First-principles data

diffusion of the interstitial H along the Σ5 (310)[001] symmetric tilt grain boundary in diamond-cubic Si, charge state of the defect: 0 / r²SCAN (remark: not checked against measurements) / segregation energy from the same defect in bulk Si (negative if bound) -0.49 eV